Simulation summary

PBEsol on rescaled r²SCAN geometries run on Al3Pd2 (space group #164), isolated [0001] nanowire with a diameter of 1.25 nm, made, 40 atoms per repeat, as Al24Pd16, 300 K, current along the wire (remark: not checked against measurements) finished: ballistic conductance = 7.92 G₀, ballistic conductance per cross-sectional area = 0.500 ×10¹⁵ S/m², ratio to the bulk's ballistic conductance per area = 1.09, ratio to the bulk's conductivity (at the same constant relaxation time) = 0.761
PBEsol + non-self-consistent spin-orbit coupling on rescaled r²SCAN geometries run on Ta2N (space group #164), isolated [0001] nanowire with a diameter of 0.46 nm, made, 6 atoms per repeat, as Ta4N2, 300 K, current along the wire (remark: not checked against measurements; run without spin, though it may be magnetic) finished: ballistic conductance (Fermi level shifted by -0.2 eV) = 1.00 G₀, ballistic conductance (Fermi level shifted by -0.1 eV) = 1.15 G₀, ballistic conductance (Fermi level shifted by +0.1 eV) = 1.99 G₀, ballistic conductance (Fermi level shifted by +0.2 eV) = 1.39 G₀